DFT results

| Crystal | Symmetry | Case | Method | Remark | Result |
|---|---|---|---|---|---|
| Y5Zn | P4/mmm, No. 123 | - | DFT-r2SCAN | - | minimum Y–Zn interatomic distance 3.12 Å; dNN(Y–Y) 3.50 Å |
| SrAg4In2Al | R-3m, No. 166 | - | DFT-r2SCAN | - | average net Bader charge per Sr atom 1.40 e; average net Bader charge per Ag atom -0.68 e; average net Bader charge per In atom 0.11 e; average net Bader charge per Al atom 1.09 e |
| Ba3Np2N6 | I4/mmm | - | DFT-r2SCAN | - | Fermi-level DOS projected onto Ba 5d orbitals (per eV per Ba atom) 0.063; Fermi-level DOS projected onto Np 6d orbitals (per eV per Np atom) 0.10; Fermi-level DOS projected onto Np 5f orbitals (per eV per Np atom) 0.53; Fermi-level DOS projected onto N 2p orbitals (per eV per N atom) 0.42 |
| Ca2InBi5 | I4/mmm, No. 139 | - | r2SCAN+rVV10 | - | bulk modulus 48 GPa |
| Ba3HfSn2O9 | P-3m1 | - | DFT-r2SCAN | - | 11 component of the elastic stiffness tensor in Voigt notation 300 GPa; 12 component of the elastic stiffness tensor in Voigt notation 94.2 GPa; 13 component of the elastic stiffness tensor in Voigt notation 95.2 GPa; 33 component of the elastic stiffness tensor in Voigt notation 299 GPa; 44 component of the elastic stiffness tensor in Voigt notation 104 GPa; 14 component of the elastic stiffness tensor in Voigt notation -1.5 GPa |
| PtSn4 | P4/nbm | - | DFT-r2SCAN | - | ħω_p 4.98 eV; rms electron group velocity at EF 7.16 ×10⁵ m/s; resistivity–mean free path product (ρλ) 15.3 ×10⁻¹⁶ Ω m²; smallest principal plasma frequency 4.88 eV; maximum Drude plasma frequency 5.17 eV; ρ × λ (best axis) 14.5 ×10⁻¹⁶ Ω m² |
| SrRh2Sb2 | C2/m, No. 12 | - | DFT-r2SCAN | - | cell volume per atom 23.1 A^3/atom |
| Nb7Ni6 | R-3m, No. 166 | - | DFT-r2SCAN | - | magnetic moment per atom 0.09 μB per atom |
| CaBiGaB2O7 | Cmm2, No. 35 | - | DFT-r2SCAN | - | calcium electric field gradient (Vzz) -2.68 ×10²¹ V/m²; calcium electric field gradient (EFG) asymmetry parameter 0.16; Ca quadrupolar coupling constant CQ (absolute value) 2.64 MHz; highest-frequency Ca NQR line 0.564 MHz; bismuth electric field gradient (Vzz) -10.8 ×10²¹ V/m²; bismuth electric field gradient (EFG) asymmetry parameter 0.94 |
| Ba2Pt4Ge3Bi | P-4m2, No. 115 | - | DFT-r2SCAN | - | bandwidth of hyperbolic dispersion 0.00 eV; mean imaginary part of the interband dielectric function from 800 to 2500 nm 32 |
| CsNdZnTe3 | Cmcm | - | r2SCAN+rVV10 | - | 11 component of the elastic stiffness tensor in Voigt notation 50.8 GPa; 12 component of the elastic stiffness tensor in Voigt notation 13.4 GPa; 13 component of the elastic stiffness tensor in Voigt notation 8.4 GPa; 22 component of the elastic stiffness tensor in Voigt notation 25.5 GPa; 23 component of the elastic stiffness tensor in Voigt notation 10.2 GPa; 33 component of the elastic stiffness tensor in Voigt notation 64.3 GPa |
| Zr6RuBi2 | P-62m, No. 189 | - | DFT-r2SCAN | - | N(EF) 0.90 per eV per atom |
| Li4HP5O15 | P-1 | - | DFT-r2SCAN | - | bulk modulus 53 GPa |
| AmCl4 | P-1, No. 2 | - | r2SCAN+rVV10 | - | cell volume per atom 28.1 A^3/atom |
| alluaudite-type Na3In2(PO4)3 | - | - | DFT-r2SCAN | - | 46 component of the elastic stiffness tensor in Voigt notation 3.0 GPa |
| Ta6Al7 | R-3m | - | DFT-r2SCAN | - | cell volume per atom 16.1 A^3/atom |
| InSbO4 | Cmmm | 121Sb Mössbauer spectrum | DFT-r2SCAN | - | Sb Mössbauer shift δ (w.r.t. InSb) 7.98 mm/s; eQV_zz(Sb) -5.67 mm/s; antimony electric field gradient (Vzz) 12.9 ×10²¹ V/m²; antimony electric field gradient (EFG) asymmetry parameter 0.93 |
| Ba2Au3Ga4Al | P-4m2, No. 115 | - | DFT-r2SCAN | - | Bader volume averaged over Ba sites 25.4 Å³; Bader volume averaged over Au sites 27.5 Å³; Bader volume averaged over Ga sites 19.3 Å³; Bader volume averaged over Al sites 16.0 Å³ |
| Li3Ca3Bi2Sb | P-62m | - | r2SCAN+rVV10 | - | antimony electric field gradient (Vzz) -2.69 ×10²¹ V/m²; antimony electric field gradient (EFG) asymmetry parameter 0.00; Sb quadrupolar coupling constant CQ (absolute value) 35.3 MHz; highest-frequency Sb NQR line 10.6 MHz |
| SrCu2GaAl2 | Cmcm, No. 63 | - | DFT-r2SCAN | - | Im ε_inter at ħω = 3 eV 18; Im ε_inter at ħω = 5 eV 5.3 |
| TmSc3(BO3)4 | P-1, No. 2 | - | r2SCAN shifted to the HSE06 gap | - | refractive index extrapolated to infinite wavelength 1.80; high-frequency relative permittivity 3.23; RI at 589 nm 1.82; long-wavelength birefringence 0.065; birefringence value (Δn) at λ = 589 nm 0.067; Vd 55 |
| Ag2AuSiS4 | I-42m, No. 121 | - | DFT-r2SCAN | - | R(450 nm) 22 %; R(550 nm) 15 %; R(633 nm) 14 %; R(650 nm) 15 % |
| AgPSe3F6 | C2/m, No. 12 | - | r2SCAN+rVV10 | - | 44 component of the elastic stiffness tensor in Voigt notation 16.6 GPa; 55 component of the elastic stiffness tensor in Voigt notation 11.5 GPa; 66 component of the elastic stiffness tensor in Voigt notation 0.7 GPa; 15 component of the elastic stiffness tensor in Voigt notation -0.6 GPa; 25 component of the elastic stiffness tensor in Voigt notation 3.1 GPa; 35 component of the elastic stiffness tensor in Voigt notation -2.1 GPa |
| YIn3Se6 | P21/m | - | r2SCAN+rVV10 | - | heat of formation -1.03 eV per atom |
| Rb2NiO2 | I4/mmm, No. 139 | - | r2SCAN+U | - | mean combined spin moment of each Ni atom and the polarization it induces 2 Bohr magnetons |
| Na3Sc2RhO6 | C2/m | - | DFT-HSE06 | - | theoretical E_gap 3.98 eV |
| SrMgAg2 | P63/mmc, No. 194 | - | DFT-r2SCAN | - | average net Bader charge per Sr atom 1.37 e; average net Bader charge per Mg atom 1.34 e; average net Bader charge per Ag atom -1.36 e |
| CaPtTeO6 | P312 | - | DFT-r2SCAN | - | effective mass of electrons in the (001) plane 2.5 m_0; electron effective mass along c 4.5 m_0 |
| Rb2HgTe2 | Ibam | - | r2SCAN+rVV10 shifted to the HSE06 gap | - | refractive index extrapolated to infinite wavelength 2.33; high-frequency relative permittivity 5.42; RI at 589 nm 2.65; long-wavelength birefringence 0.160; birefringence value (Δn) at λ = 589 nm 0.186; E_onset (direct absorption, α = 1/μm) 2.35 eV |
| PrNd2Pm3N6 | C2/m, No. 12 | - | DFT-r2SCAN | 4f levels left out | theoretical minimum direct band gap 0.24 eV |
| Fr2In4O7 | P-31m | - | r2SCAN + SOC | - | magnitude of the valence-band spin splitting 0.00 meV; linear spin-splitting coefficient for holes 0.00 eV Å; spin-orbit-induced spin splitting in the conduction band 0.00 meV; coefficient α of the linear-in-k spin splitting in the conduction band 0.00 eV Å |
| Ca3Cu2Ga3 | Cmcm, No. 63 | - | DFT-r2SCAN | - | average net Bader charge per Ca atom 1.33 e; average net Bader charge per Cu atom -0.76 e; average net Bader charge per Ga atom -0.83 e |